Computed values

Co3Ni2Si10 (C2/m), -2.4% biaxial strain in the (001) plane; PBE; longest distance from Ni to its first shell of neighbours: 2.366 Å; strain normal to the (001) plane: 2.536 %
Li2ZnCdP2 (P-4m2), -1% uniaxial strain along [100]; HSE06@PBE; calculated smallest direct gap: 1.730 eV
MoW3S2Se6, 2D sheet, -1% biaxial strain in its plane; HSE06@PBE; calculated smallest direct gap: 2.079 eV
AlGaSb2 (P3m1); PBEsol; formation energy: -0.10 eV per atom
ZrHf2SSe5 (P3m1), +1% uniaxial strain along [0001], other dimensions held; r2SCAN+rVV10; calculated smallest direct gap: 1.401 eV
SnGeSi6 (P-42m), +0.75% uniaxial strain along [110]; PET-OMat-S (machine-learned potential) (remark: without LO-TO splitting); highest zone-center phonon: 461 cm⁻¹
In4GaAlSb6 (Cm); LDA; formation energy: -0.10 eV per atom
NiF2 (R-3m), at 3 GPa; rev-vdW-DF2; magnetic moment: 0.67 μB per atom